Calculated properties

Compound & Space group & Theory & Compression modulus [GPa] \\
\hline
orthorhombic Ti2HfSn & Cmcm & PET-OMat-S (machine-learned potential) & 108 \\